DFT results

| formula | system | functional | remark | result |
|---|---|---|---|---|
| neutral Cs atom interacting with a neutral Os atom in vacuum | head-on impact, CM-frame energies, lowest electronic state obtained | scalar-relativistic MP2 | not checked against measurements; less sure, as one determinant describes the pair poorly | distance of closest approach (at 300 eV) 1.024 Å |
| neutral F atom interacting with a neutral Sc atom in vacuum | head-on impact, CM-frame energies, lowest electronic state obtained | scalar-relativistic r²SCAN | not checked against measurements | distance of closest approach (at 1 eV) 1.309 Å; distance of closest approach (at 3 eV) 1.267 Å; distance of closest approach (at 10 eV) 1.161 Å; distance of closest approach (at 30 eV) 0.989 Å; distance of closest approach (at 100 eV) 0.759 Å; distance of closest approach (at 300 eV) 0.572 Å |
| an isolated pair of neutral La and Hf atoms | lowest electronic state found, head-on collision, by centre-of-mass energy | scalar-relativistic MP2 | not checked against measurements | distance of closest approach (at 300 eV) 1.000 Å; distance of closest approach (at 1000 eV) 0.750 Å |
| an isolated pair of neutral Pd and Hf atoms | lowest electronic state found, head-on collision, by centre-of-mass energy | scalar-relativistic PBE0 | not checked against measurements | distance of closest approach (at 300 eV) 0.943 Å; distance of closest approach (at 1000 eV) 0.717 Å; distance of closest approach (at 3000 eV) 0.529 Å |
| neutral Sr atom interacting with a neutral Bi atom in vacuum | head-on impact, CM-frame energies, lowest electronic state obtained | scalar-relativistic LDA | not checked against measurements; lacks spin-orbit coupling, which matters here | distance of closest approach (at 1 eV) 2.282 Å; distance of closest approach (at 3 eV) 2.129 Å; distance of closest approach (at 10 eV) 1.877 Å; distance of closest approach (at 30 eV) 1.594 Å; distance of closest approach (at 100 eV) 1.271 Å |
| an isolated pair of neutral Cu and Hf atoms | lowest electronic state found, head-on collision, by centre-of-mass energy | scalar-relativistic Hartree-Fock | not checked against measurements; lacks spin-orbit coupling, which matters here | distance of closest approach (at 3 eV) 1.964 Å; distance of closest approach (at 10 eV) 1.614 Å; distance of closest approach (at 30 eV) 1.337 Å; distance of closest approach (at 100 eV) 1.074 Å |
| neutral Be atom interacting with a neutral Si atom in vacuum | head-on impact, CM-frame energies, lowest electronic state obtained | scalar-relativistic MP2 | not checked against measurements | distance of closest approach (at 1000 eV) 0.2403 Å; distance of closest approach (at 3000 eV) 0.1273 Å |
| neutral Ne atom interacting with a neutral Ti atom in vacuum | head-on impact, CM-frame energies, lowest electronic state obtained | scalar-relativistic r²SCAN | not checked against measurements | distance of closest approach (at 300 eV) 0.589 Å; distance of closest approach (at 1000 eV) 0.3975 Å; distance of closest approach (at 3000 eV) 0.2441 Å |
| neutral Kr atom interacting with a neutral Nb atom in vacuum | head-on impact, CM-frame energies, lowest electronic state obtained | scalar-relativistic Hartree-Fock | not checked against measurements | distance of closest approach (at 1 eV) 2.466 Å; distance of closest approach (at 3 eV) 2.157 Å; distance of closest approach (at 10 eV) 1.824 Å; distance of closest approach (at 30 eV) 1.513 Å; distance of closest approach (at 100 eV) 1.183 Å; distance of closest approach (at 300 eV) 0.902 Å |
| neutral Al atom interacting with a neutral Sb atom in vacuum | head-on impact, CM-frame energies, lowest electronic state obtained | scalar-relativistic LDA | not checked against measurements | distance of closest approach (at 1 eV) 1.842 Å; distance of closest approach (at 3 eV) 1.745 Å; distance of closest approach (at 10 eV) 1.553 Å; distance of closest approach (at 30 eV) 1.303 Å; distance of closest approach (at 100 eV) 1.014 Å; distance of closest approach (at 300 eV) 0.783 Å |
| isolated neutral K–K atom pair | head-on impact, CM-frame energies, lowest electronic state obtained | scalar-relativistic ωB97M-V | not checked against measurements | distance of closest approach (at 1000 eV) 0.4689 Å; distance of closest approach (at 3000 eV) 0.3038 Å |
| an isolated pair of neutral H and Sb atoms | lowest electronic state found, head-on collision, by centre-of-mass energy | scalar-relativistic PBE0 | not checked against measurements | distance of closest approach (at 1 eV) 1.226 Å; distance of closest approach (at 3 eV) 1.147 Å; distance of closest approach (at 10 eV) 0.986 Å; distance of closest approach (at 30 eV) 0.778 Å; distance of closest approach (at 100 eV) 0.534 Å; distance of closest approach (at 300 eV) 0.3573 Å |
| neutral Ar atom interacting with a neutral Ca atom in vacuum | head-on impact, CM-frame energies, lowest electronic state obtained | scalar-relativistic PBE0 | not checked against measurements | distance of closest approach (at 1 eV) 2.366 Å; distance of closest approach (at 3 eV) 2.012 Å; distance of closest approach (at 10 eV) 1.665 Å; distance of closest approach (at 30 eV) 1.340 Å; distance of closest approach (at 100 eV) 0.981 Å; distance of closest approach (at 300 eV) 0.724 Å |
| neutral Cu atom interacting with a neutral Cs atom in vacuum | head-on impact, CM-frame energies, lowest electronic state obtained | scalar-relativistic r²SCAN | not checked against measurements | distance of closest approach (at 1 eV) 1.997 Å; distance of closest approach (at 3 eV) 1.853 Å; distance of closest approach (at 10 eV) 1.623 Å; distance of closest approach (at 30 eV) 1.377 Å; distance of closest approach (at 100 eV) 1.103 Å; distance of closest approach (at 300 eV) 0.876 Å |
| neutral Br atom interacting with a neutral Hg atom in vacuum | head-on impact, CM-frame energies, lowest electronic state obtained | scalar-relativistic MP2 | not checked against measurements | distance of closest approach (at 1000 eV) 0.705 Å; distance of closest approach (at 3000 eV) 0.515 Å |
| an isolated pair of neutral B and Co atoms | lowest electronic state found, head-on collision, by centre-of-mass energy | scalar-relativistic Hartree-Fock | not checked against measurements | distance of closest approach (at 10 eV) 1.150 Å; distance of closest approach (at 30 eV) 0.907 Å; distance of closest approach (at 100 eV) 0.684 Å; distance of closest approach (at 300 eV) 0.4994 Å; distance of closest approach (at 1000 eV) 0.3151 Å; distance of closest approach (at 3000 eV) 0.194 Å |
| neutral As atom interacting with a neutral Te atom in vacuum | head-on impact, CM-frame energies, lowest electronic state obtained | scalar-relativistic CCSD(T) | not checked against measurements | distance of closest approach (at 1 eV) 1.896 Å; distance of closest approach (at 3 eV) 1.822 Å; distance of closest approach (at 10 eV) 1.660 Å; distance of closest approach (at 30 eV) 1.442 Å; distance of closest approach (at 100 eV) 1.155 Å; distance of closest approach (at 300 eV) 0.909 Å |
| neutral Be atom interacting with a neutral Kr atom in vacuum | head-on impact, CM-frame energies, lowest electronic state obtained | scalar-relativistic r²SCAN | not checked against measurements | distance of closest approach (at 1 eV) 2.221 Å; distance of closest approach (at 3 eV) 1.753 Å; distance of closest approach (at 10 eV) 1.374 Å; distance of closest approach (at 30 eV) 1.085 Å; distance of closest approach (at 100 eV) 0.772 Å; distance of closest approach (at 300 eV) 0.532 Å |
| neutral Cr atom interacting with a neutral Pb atom in vacuum | head-on impact, CM-frame energies, lowest electronic state obtained | scalar-relativistic PBE0 | not checked against measurements; lacks spin-orbit coupling, which matters here | distance of closest approach (at 1 eV) 2.113 Å; distance of closest approach (at 3 eV) 1.949 Å; distance of closest approach (at 10 eV) 1.711 Å; distance of closest approach (at 30 eV) 1.460 Å; distance of closest approach (at 100 eV) 1.162 Å |
| neutral Fe atom interacting with a neutral Xe atom in vacuum | head-on impact, CM-frame energies, lowest electronic state obtained | scalar-relativistic MP2 | not checked against measurements; less sure, as one determinant describes the pair poorly | distance of closest approach (at 1 eV) 2.486 Å; distance of closest approach (at 100 eV) 1.113 Å |
| neutral Co atom interacting with a neutral Cs atom in vacuum | head-on impact, CM-frame energies, lowest electronic state obtained | scalar-relativistic PBE0 | not checked against measurements | distance of closest approach (at 1 eV) 2.052 Å; distance of closest approach (at 3 eV) 1.847 Å; distance of closest approach (at 10 eV) 1.591 Å; distance of closest approach (at 30 eV) 1.350 Å; distance of closest approach (at 100 eV) 1.087 Å; distance of closest approach (at 300 eV) 0.864 Å |
| neutral S atom interacting with a neutral Sn atom in vacuum | head-on impact, CM-frame energies, lowest electronic state obtained | scalar-relativistic LDA | not checked against measurements | distance of closest approach (at 1 eV) 1.669 Å; distance of closest approach (at 3 eV) 1.624 Å; distance of closest approach (at 10 eV) 1.507 Å; distance of closest approach (at 30 eV) 1.319 Å; distance of closest approach (at 100 eV) 1.045 Å; distance of closest approach (at 300 eV) 0.805 Å |
| neutral N atom interacting with a neutral Na atom in vacuum | head-on impact, CM-frame energies, lowest electronic state obtained | scalar-relativistic r²SCAN | not checked against measurements | distance of closest approach (at 1000 eV) 0.2771 Å; distance of closest approach (at 3000 eV) 0.1524 Å |
| neutral S atom interacting with a neutral Os atom in vacuum | head-on impact, CM-frame energies, lowest electronic state obtained | scalar-relativistic MP2 | not checked against measurements | distance of closest approach (at 300 eV) 0.820 Å; distance of closest approach (at 1000 eV) 0.586 Å; distance of closest approach (at 3000 eV) 0.4139 Å |
| neutral La atom interacting with a neutral Au atom in vacuum | head-on impact, CM-frame energies, lowest electronic state obtained | scalar-relativistic LDA | not checked against measurements | distance of closest approach (at 1 eV) 1.932 Å; distance of closest approach (at 3 eV) 1.864 Å; distance of closest approach (at 10 eV) 1.712 Å; distance of closest approach (at 30 eV) 1.510 Å; distance of closest approach (at 100 eV) 1.257 Å; distance of closest approach (at 300 eV) 1.024 Å |
| neutral Li atom interacting with a neutral Al atom in vacuum | head-on impact, CM-frame energies, lowest electronic state obtained | scalar-relativistic Hartree-Fock | not checked against measurements | distance of closest approach (at 1000 eV) 0.1971 Å; distance of closest approach (at 3000 eV) 0.1028 Å |
| neutral Be atom interacting with a neutral Ca atom in vacuum | head-on impact, CM-frame energies, lowest electronic state obtained | scalar-relativistic CCSD(T) | not checked against measurements; less sure, as one determinant describes the pair poorly | distance of closest approach (at 1 eV) 2.404 Å; distance of closest approach (at 3 eV) 1.943 Å; distance of closest approach (at 10 eV) 1.332 Å |
| neutral Fe atom interacting with a neutral Tl atom in vacuum | head-on impact, CM-frame energies, lowest electronic state obtained | scalar-relativistic ωB97M-V | not checked against measurements | distance of closest approach (at 300 eV) 0.889 Å; distance of closest approach (at 1000 eV) 0.658 Å; distance of closest approach (at 3000 eV) 0.4794 Å |
| neutral Al atom interacting with a neutral V atom in vacuum | head-on impact, CM-frame energies, lowest electronic state obtained | scalar-relativistic CCSD(T) | not checked against measurements | distance of closest approach (at 1 eV) 1.894 Å; distance of closest approach (at 3 eV) 1.732 Å; distance of closest approach (at 10 eV) 1.444 Å; distance of closest approach (at 30 eV) 1.178 Å; distance of closest approach (at 100 eV) 0.915 Å; distance of closest approach (at 300 eV) 0.653 Å |
| neutral F atom interacting with a neutral Ca atom in vacuum | head-on impact, CM-frame energies, lowest electronic state obtained | scalar-relativistic CCSD(T) | not checked against measurements | distance of closest approach (at 1 eV) 1.402 Å; distance of closest approach (at 3 eV) 1.349 Å; distance of closest approach (at 10 eV) 1.217 Å; distance of closest approach (at 30 eV) 1.010 Å; distance of closest approach (at 100 eV) 0.767 Å; distance of closest approach (at 300 eV) 0.575 Å |
| neutral Li atom interacting with a neutral C atom in vacuum | head-on impact, CM-frame energies, lowest electronic state obtained | scalar-relativistic PBE0 | not checked against measurements | distance of closest approach (at 1 eV) 1.268 Å; distance of closest approach (at 3 eV) 1.171 Å; distance of closest approach (at 10 eV) 0.917 Å; distance of closest approach (at 30 eV) 0.639 Å; distance of closest approach (at 100 eV) 0.4191 Å; distance of closest approach (at 300 eV) 0.2662 Å |
| neutral S atom interacting with a neutral Nb atom in vacuum | head-on impact, CM-frame energies, lowest electronic state obtained | scalar-relativistic r²SCAN | not checked against measurements | distance of closest approach (at 1 eV) 1.642 Å; distance of closest approach (at 3 eV) 1.592 Å; distance of closest approach (at 10 eV) 1.471 Å; distance of closest approach (at 30 eV) 1.285 Å; distance of closest approach (at 100 eV) 1.027 Å; distance of closest approach (at 300 eV) 0.783 Å |